Calculated properties

## MoP [P-6m2], free-standing 3.02 nm thick (0001) film, 19 atomic layers, both faces Mo-terminated
PBEsol on rescaled r²SCAN geometries results
remark: not checked against measurements
E − E_bulk per atom (0 K, μ of excess atoms set to that of metallic Mo): 0.205 eV per atom
E_excess/A_nominal at 0 K (surplus atoms vs. metallic Mo): 3.49 J m-2

## NbSi2 [P6222], unsupported nanowire of diameter 0.45 nm with its axis along [10-10], made, modeled as a periodic Nb3Si6 cell of 9 atoms
PBEsol on rescaled r²SCAN geometries results
remark: not checked against measurements; partly reconstructed from the ideal cut
formation energy per atom relative to the parent bulk crystal at 0 K: 1.870 eV per atom
(E − E_bulk)/A at 0 K (A the nominal surface area): 2.32 J m-2

## Pt [Fm-3m], unsupported 1.18-nm-thick nanosheet with (100) faces, made, 6-atomic-layer-thick film
r²SCAN on rescaled PBEsol geometries results
remark: not checked against measurements
formation energy per atom relative to the parent bulk crystal at 0 K: 0.332 eV per atom
(E − E_bulk)/A at 0 K (A the nominal surface area): 2.05 J m-2

## Au [Fm-3m], free-standing 1.24 nm thick (100) film, 6 atomic layers
DFT-r2SCAN results
remark: not checked against measurements
formation energy per atom relative to the parent bulk crystal at 0 K: 0.185 eV per atom
(E − E_bulk)/A at 0 K (A the nominal surface area): 1.04 J m-2

## TiN [Fm-3m], unsupported nanowire of diameter 0.96 nm with its axis along [100], made, modeled as a periodic Ti16N16 cell of 32 atoms
RPBE on rescaled r²SCAN geometries results
remark: not checked against measurements
formation energy per atom relative to the parent bulk crystal at 0 K: 0.343 eV per atom
(E − E_bulk)/A at 0 K (A the nominal surface area): 1.36 J m-2

## Ru [P63/mmc], unsupported 1.71-nm-thick nanosheet with (0001) faces, made, 8-atomic-layer-thick film
DFT-r2SCAN results
remark: not checked against measurements
formation energy per atom relative to the parent bulk crystal at 0 K: 0.281 eV per atom
(E − E_bulk)/A at 0 K (A the nominal surface area): 2.84 J m-2

## IrAl [Pm-3m], unsupported nanowire of diameter 0.96 nm with its axis along [111], made, modeled as a periodic Al14Ir14 cell of 28 atoms
RPBE on rescaled r²SCAN geometries results
remark: not checked against measurements
formation energy per atom relative to the parent bulk crystal at 0 K: 0.769 eV per atom
(E − E_bulk)/A at 0 K (A the nominal surface area): 2.15 J m-2

## CuAl2 [I4/mcm], free-standing 3 nm thick (101) film, 48 atomic layers, both faces Al-terminated and cut 0.34 Å above the next Cu layer
PBEsol on rescaled r²SCAN geometries results
remark: not checked against measurements
formation energy per atom relative to the parent bulk crystal at 0 K: 0.079 eV per atom
(E − E_bulk)/A at 0 K (A the nominal surface area): 1.32 J m-2

## Al3Sc [Pm-3m], free-standing 0.93 nm diameter [111] nanowire, 28 atoms per repeat, as Al21Sc7
PBEsol on rescaled r²SCAN geometries results
remark: not checked against measurements; run without spin, though it may be magnetic
formation energy per atom relative to the parent bulk crystal at 0 K: 0.801 eV per atom
(E − E_bulk)/A at 0 K (A the nominal surface area): 1.75 J m-2

## NiAl [Pm-3m], unsupported nanowire of diameter 0.94 nm with its axis along [110], made, modeled as a periodic Al12Ni12 cell of 24 atoms
PBEsol on rescaled r²SCAN geometries results
remark: not checked against measurements
formation energy per atom relative to the parent bulk crystal at 0 K: 0.713 eV per atom
(E − E_bulk)/A at 0 K (A the nominal surface area): 2.29 J m-2

## NiSi [Pnma], free-standing 1.65 nm diameter [010] nanowire, 60 atoms per repeat, as Ni30Si30
DFT-r2SCAN results
remark: not checked against measurements; partly reconstructed from the ideal cut
formation energy per atom relative to the parent bulk crystal at 0 K: 0.397 eV per atom
(E − E_bulk)/A at 0 K (A the nominal surface area): 2.21 J m-2

## Mo [Im-3m], unsupported nanowire of diameter 0.62 nm with its axis along [100], made, periodic cell containing 6 atoms
PBEsol on rescaled r²SCAN geometries results
remark: not checked against measurements
formation energy per atom relative to the parent bulk crystal at 0 K: 2.035 eV per atom
(E − E_bulk)/A at 0 K (A the nominal surface area): 3.25 J m-2

## ZrN [Fm-3m], free-standing 0.43 nm diameter [110] nanowire, 4 atoms per repeat, as Zr2N2
PBEsol on rescaled r²SCAN geometries results
remark: not checked against measurements
formation energy per atom relative to the parent bulk crystal at 0 K: 1.816 eV per atom
(E − E_bulk)/A at 0 K (A the nominal surface area): 2.67 J m-2

## VSi2 [P6222], unsupported 0.42-nm-thick nanosheet with (0001) faces, made, 2-atomic-layer-thick film
RPBE on rescaled r²SCAN geometries results
remark: not checked against measurements
formation energy per atom relative to the parent bulk crystal at 0 K: 0.710 eV per atom
(E − E_bulk)/A at 0 K (A the nominal surface area): 1.87 J m-2

## Co [Fm-3m], unsupported 1.8-nm-thick nanosheet with (111) faces, made, 9-atomic-layer-thick film
DFT-PBEsol results
remark: not checked against measurements
formation energy per atom relative to the parent bulk crystal at 0 K: 0.178 eV per atom
(E − E_bulk)/A at 0 K (A the nominal surface area): 2.47 J m-2

## Ir [Fm-3m], unsupported nanowire of diameter 0.44 nm with its axis along [111], made, periodic cell containing 7 atoms
RPBE on rescaled r²SCAN geometries results
remark: not checked against measurements
formation energy per atom relative to the parent bulk crystal at 0 K: 2.372 eV per atom
(E − E_bulk)/A at 0 K (A the nominal surface area): 2.85 J m-2

## WC [P-6m2], free-standing 0.99 nm thick (0001) film, 7 atomic layers, both faces W-terminated
DFT-r2SCAN results
remark: not checked against measurements
E − E_bulk per atom (0 K, μ of excess atoms set to that of metallic W): 0.469 eV per atom
E_excess/A_nominal at 0 K (surplus atoms vs. metallic W): 3.57 J m-2

## WSi2 [I4/mmm], unsupported 0.39-nm-thick nanosheet with (001) faces, made, 3-atomic-layer slab, Si-terminated on both sides, unrelaxed spacing of 1.29 Å to the subsurface W layer
PBEsol on rescaled r²SCAN geometries results
remark: not checked against measurements
formation energy per atom relative to the parent bulk crystal at 0 K: 1.153 eV per atom
(E − E_bulk)/A at 0 K (A the nominal surface area): 2.69 J m-2

## TaAs [I41md], free-standing 1.24 nm diameter [100] nanowire, 24 atoms per repeat, as Ta12As12
DFT-r2SCAN results
remark: not checked against measurements; partly reconstructed from the ideal cut; magnetic here, unlike the bulk, perhaps spuriously
formation energy per atom relative to the parent bulk crystal at 0 K: 0.684 eV per atom
(E − E_bulk)/A at 0 K (A the nominal surface area): 1.96 J m-2

## Rh [Fm-3m], unsupported nanowire of diameter 0.56 nm with its axis along [111], made, periodic cell containing 12 atoms
RPBE on rescaled r²SCAN geometries results
remark: not checked against measurements
formation energy per atom relative to the parent bulk crystal at 0 K: 1.422 eV per atom
(E − E_bulk)/A at 0 K (A the nominal surface area): 2.28 J m-2

## PtSi [Pnma], unsupported nanowire of diameter 0.46 nm with its axis along [010], made, modeled as a periodic Pt2Si2 cell of 4 atoms
PBEsol on rescaled r²SCAN geometries results
remark: not checked against measurements; the relaxation wasn't fully converged
formation energy per atom relative to the parent bulk crystal at 0 K: 1.498 eV per atom
(E − E_bulk)/A at 0 K (A the nominal surface area): 1.85 J m-2

## NiSi2 [Fm-3m], free-standing 1.71 nm thick (110) film, 9 atomic layers
RPBE on rescaled r²SCAN geometries results
remark: not checked against measurements
formation energy per atom relative to the parent bulk crystal at 0 K: 0.094 eV per atom
(E − E_bulk)/A at 0 K (A the nominal surface area): 0.96 J m-2

## Mo3Si [Pm-3n], unsupported nanowire of diameter 0.48 nm with its axis along [100], made, modeled as a periodic Mo4Si2 cell of 6 atoms
PBEsol on rescaled r²SCAN geometries results
remark: not checked against measurements
energy per atom relative to the bulk crystal at 0 K (excess atoms referenced to diamond-structure Si): 1.927 eV per atom
excess energy normalized by nominal surface area (T = 0 K, extra atoms referred to diamond-phase Si): 2.55 J m-2

## Al [Fm-3m], free-standing 2.99 nm thick (111) film, 13 atomic layers
RPBE on rescaled r²SCAN geometries results
remark: not checked against measurements
formation energy per atom relative to the parent bulk crystal at 0 K: 0.051 eV per atom
(E − E_bulk)/A at 0 K (A the nominal surface area): 0.74 J m-2